DFT results

a-SiO2 (4.1 F/nm²), etch step (*O)SiF3 + CHF3(g) → *OCHF2 + SiF4(g) (CHF3 breaking the last Si-O back bond; once the site has reacted with 1 HF), at the Si atom initially coordinated to three F at 1.56, 1.57 and 1.57 Å and one O at 1.61 Å, breaking the 1.61 Å bond, 1.45 nm² supercell; transition-state theory on r2SCAN+rVV10 (remark: this method missed its lab check on barriers; one patch of a glass that a learned potential made; one site of one small amorphous model; the surface is metastable, as it has a lower form); log10(r/s⁻¹) for barrier crossing per vacant site from the gas at 1 Torr and 25 °C -35.6; log10(r/s⁻¹) for barrier crossing per vacant site from the gas at 1 Torr and 250 °C -20.0; log10(r/s⁻¹) for barrier crossing per vacant site from the gas at 1 Torr and 600 °C -11.5; log10 of the rate constant in s⁻¹ for reaction from the adsorbed state at 25 °C -28.5; log10 of the rate constant in s⁻¹ for reaction from the adsorbed state at 250 °C -11.2; log10 of the rate constant in s⁻¹ for reaction from the adsorbed state at 600 °C -2.0
anosovite-type Ta3N5, interstitial Na; r2SCAN with HSE06 band edges (remark: a lower state may be missing); highest stable charge state 1 e; lowest stable charge state q 0.00 e
fluorinated wurtzite ZnO(10-10), with 11.9 F per nm², reaction Zn* + 2 F* + 2 CH3SH(g) → Zn vacancy + Zn(SCH3)2(g) + 2 HF(g) at a top Zn atom (originally bonded to 4 F and 1 O), 1.34 nm² cell; RPBE//r2SCAN+rVV10 (remark: r2SCAN+rVV10 missed its lab check on which materials etch; the surface is metastable, as it has a lower form); ΔE_overall per atom removed 1.05 eV
OH-bearing a-Al2O3 + 1.8 HCl(ads)/nm² in a rearranged geometry, removal of one surface atom as H2O(g), 1.11 nm² supercell; rev-vdW-DF2//r2SCAN+rVV10 (remark: not checked against measurements; a rebuilt layer, which a real surface needn't reach; an upper bound; one patch of a glass that a learned potential made); removal energy at the easiest site found, with any ligands taken from the surface 0.96 eV
Si(100)-(2×1), with one Cl on each dimer atom, reaction BuSH → SBu* + H* (by S-H scission, opening one of the surface's Si-Si bonds; BuSH = butanethiol), 1.18 nm² cell; optB88-vdW//r2SCAN+rVV10 (remark: r2SCAN+rVV10 missed its lab check on barriers); activation energy from the adsorbed state 1.49 eV; TS energy relative to separated reactants 1.02 eV
gaseous NbO(NH2), name: amidooxoniobium; B2GP-PLYP-D3(BJ)//ωB97X-D3(BJ) (remark: not checked against measurements; a ground state's spin is unsure); EA (adiabatic) 0.90 eV; anion VDE 1.06 eV
tetragonal RuO2 (No. 136), H bound to the O vacancy, H coordination: 3 Ru + 1 O; RPBE on rescaled r2SCAN geometries (remark: not checked against measurements; run without spin, though r2SCAN would give the crystal moments); vacancy trapping energy of interstitial hydrogen neglecting zero-point energy (positive when trapping is favorable) 0.93 eV; Eb(H–vacancy) for interstitial H (positive = bound, incl. r²SCAN ZPE) 1.07 eV
monoclinic ZrO2, Sn atom occupying a Zr lattice site, charge state q = 0; PBEsol; on-site force constant of Sn along the softest direction 18.2 eV/Å²; on-site force constant of Sn along the intermediate principal axis 21.9 eV/Å²; largest eigenvalue of the on-site force-constant matrix of Sn 23.0 eV/Å²
wurtzite AlN, N self-interstitial, charge -2, spin 1/2, about Cs symmetry, nucleus: N with 4 Al at 1.88 to 1.91 Å, 5.12 Å from the atom with the most spin; DD-PBE0 on HSE06 geometries (remark: this charge is never the stable one); a_iso(¹⁴N) 4.82 MHz; axial part b of the ¹⁴N hyperfine interaction (A∥ = a_iso + 2b) 0.91 MHz; ¹⁴N nuclear quadrupole coupling constant -0.26 MHz; Voronoi spin population of the atom 0.018 electrons
the first transition state in the aqueous cleavage of the Ge-H bond of GeH(SiH3)(OH)-H (a cluster model of SiGe) by HF, 3 further explicit waters, etchant at 1 mol/L, associative path; at this point: Ge-F forms and 4 H transfers; B3LYP-D4/C-PCM; interatomic distance r(Ge-H) for the bond to the departing group 1.538 angstrom; magnitude of the imaginary frequency ν‡ 359 cm-1; forming Ge–F bond distance 2.167 angstrom; angle θ between the incipient bond and the bond to the leaving group (LG) 84 °
4H-SiC (No. 186), complex of a Si monovacancy and antisite C on the Si sublattice, 4H polytype, charge -2, spin 1, on the hexagonal site of Si and the quasi-cubic site of Si, about C1 symmetry, nucleus: Si with 4 C at 1.83 to 1.93 Å, 3.53 Å from the atom with the most spin; r2SCAN on HSE06 geometries (remark: the isotropic part lacks core polarization); isotropic ²⁹Si hyperfine parameter A_iso 14.7 MHz; anisotropic ²⁹Si hyperfine constant b (A∥ = a + 2b) 0.21 MHz
two MnP-type PtSi(010) electrodes joined by 7.5 O atoms per nm², stack given from the bottom upwards, close-packed rows aligned; r2SCAN (remark: this method missed its lab check; an idealized interface; the parted faces rebuild; a lower structure may exist); work of separation at the weakest cut 1.37 J m-2
Sr-doped monoclinic Hf0.25Zr0.75O2 (P21/c) with Sr on 3.12% of cation sites and charge-compensating vacancies on 1.56% of O sites, unstressed, disorder represented by a single Zr24Hf7SrO63 quasirandom cell; PBEsol (remark: not checked against measurements); mean optical dielectric constant 5.16
Ru(0001), with a full layer of H in fcc hollows, band of the up-and-down vibration of H bonded to three Ru (16 modes per cell), 1.0 nm² surface cell; r2SCAN+rVV10 (remark: such values missed their lab check in r2SCAN+rVV10); harmonic wave number of the lowest-energy mode in the band 1169 cm-1; harmonic wave number of the uppermost mode in the band 1206 cm-1
clean Mo(110), C atom (in C12H11Mo; bonded to 2 C, and to 3 Mo of the surface) of reacted Mo(C6H6)2 (split into C12H11Mo (on Mo) and H (on Mo)), surface coverage 0.89 nm⁻²; RPBE ΔSCF on r2SCAN+rVV10 geometries (remark: not checked against measurements; other products may be lower); core-level C 1s binding-energy shift (relative to C bonded to H, 2 C and Mo in gaseous Mo(C6H6)2, after adding the adsorbate-free surface's work function) -1.84 eV
O vacancy near the interface of monoclinic HfO2(001) on amorphous SiO2, 0.2 Å into the monoclinic HfO2 from interface 1, at a site bonded to 2 Hf + 1 Si; HSE06 (remark: one site in one model); net spin magnetic moment in charge state 0 0.00 μB; smallest Si-Hf spacing across the vacancy for defect charge 0 3.00 angstrom